First-principles data

## rhombohedral Na₂TaNbO₆ (space group R3, rhombohedral)
WC results
remark: doubtful: it includes the strain energy of another functional's geometry
NaTaO₃–NaNbO₃ mixing energy (R3c endmembers as reference): 1.881 meV atom⁻¹